Formula & Case & Method & Remark & 298 K enthalpy referenced to the isolated reactants [kJ mol⁻¹] \\
\hline
the product complex of the gas-phase ligand exchange TaH2F3 + AlH3 → TaH3F2 + AlH2F & singlet & PBE0-D3(BJ)//ωB97X-D3(BJ) & not checked against measurements & -153.5 \\